| Formula | Symmetry | System | Functional | Conductivity effective mass m*_a (300 K) [m0] | Conductivity effective mass along b at 300 K [m0] | Inertial (conductivity) effective mass parallel to c at 300 K [m0] |
|---|---|---|---|---|---|---|
| Mg2PN3 | No. 36 | p-type transport | PBEsol on HSE06 bands | 1.4 | 1.9 | 0.94 |
| polar orthorhombic hafnium dioxide | No. 29 | p-type transport | PBEsol on HSE06 bands + spin-orbit coupling | 1.1 | 5.5 | 2.6 |